Computed values

1. MgZn2S2Se (space group P3m1, no. 156), pressure: 2 GPa: PBE change in cell volume -3.064 %
2. GaAl2N3 (space group P3m1): PBEsol (remark: without LO-TO splitting) highest optical phonon frequency at Γ 823 1/cm
3. InGa2N3 (space group Cm), +1.5% biaxial strain in the (001) plane: PBEsol hole eff. mass (directional harmonic avg.) 0.266 m₀, total energy per atom referenced to zero strain 5.713 meV atom⁻¹, mean in-plane stress (negative in compression) 4.826 GPa
4. Ta2NbN3 (space group P-6, no. 174): optB88-vdW mean atomic volume 11.6 Å³ per atom